chalcopyrite CuGaSe$_2$ / DFT (PBEsol) / ΔH$_f$ -0.5 eV atom⁻¹; vs measured: formation enthalpy -316.6 kJ/mol
Al1 O4 Ta1 (#119) / DFT (PBEsol) / ΔH$_f$ -3.0 eV atom⁻¹
TiBrCl (P4/nmm) / DFT (LDA) / ΔH$_f$ -1.3 eV atom⁻¹
SnGeS2 (P4/mmm) / DFT (PBE) / ΔH$_f$ -0.3 eV atom⁻¹